With PET-OMat-S (machine-learned potential), we obtain for AlGa2AsSb2 [P3m1] a V/N of 28 Å³ per atom.

With EAM (force field), we obtain for TiMoCu2 [Pmn21] a V/N of 15 Å³ per atom.

Calculations on Ta2NbGe6 [C222] with DFT-PBE yield a heat of formation of -0.3 eV/atom.

Calculations on the neutral Ag_Au defect in Ag6AuPd [P4/mmm] (supercell size: 32 atoms, reference: pure elements) with PET-MAD-S 1.6 (machine-learned potential) yield a formation energy E_f of 0.2 eV.

Calculations on a freestanding sheet of GaIn5Te3Se3 with DFT-PBEsol yield a valence band maximum below the vacuum level of 5.6 eV.

Calculations on a freestanding sheet of 1T-SnSSe (N = 2 layers) with PBE+D3(BJ) yield a conduction-band effective mass of 0.34 m₀.

With DFT-PBE, we obtain for PdNiPt2Fe2 [P1] a total magnetic moment per atom of 1.3 μ_B/atom.

Calculations on the Sn_Al defect (4-fold site) in a sheet of Al2CuS4 (1/8 substitution) with DFT-PBEsol yield an electronic DOS in a window of about ±0.4 eV centered on the Fermi energy of 0.369 states/eV per atom.

Calculations on Pd3PtZr4Si4 [Pm] with DFT-PBE yield a V/N of 17 Å³ per atom.

Calculations on L12 NbCo3 [Pm-3m] with DFT-PBEsol yield a unit-cell parameter a of 3.585 Å.

Calculations on Si substituting for Ge in Li2GeO3 [Cmc21] (1 in 6) with r²SCAN+rVV10 yield a ΔE_sub of -3.6 eV.

Calculations on the (11-20) face of iron monoselenide (FeSe) [P63/mmc] (thickness t = 5.6 Å) with DFT-PBEsol yield an average nearest-neighbor distance ⟨dNN⟩ of 2.310 Å, a film thickness t from the outermost nuclear positions of 3.792 Å and a shortest interatomic distance of 2.271 Å.

With DFT-PBE, we obtain for hafnium germanate (HfGeO4) [Cmmm] a calculated largest energy gap near the Fermi level of 1.540 eV and a calculated HOMO-LUMO energy gap ΔEHL of 1.540 eV.

Calculations on the (001) face of B20 cobalt monosilicide [P213] (thickness t = 8.9 Å) with PET-OMAD-S (machine-learned potential) yield a surface energy of 2.2 J m⁻².

With DFT-PBE, we obtain for the (11-20) face of Al2AsSb [P3m1] (thickness t = 4.2 Å) (remark: doubtful: it includes the strain energy of another functional's geometry) a surface energy of 0.4 J m⁻².

With vdW-DF-C09, we obtain for Zn2NaKF6 [Fm-3m] an incompressibility of 82 GPa.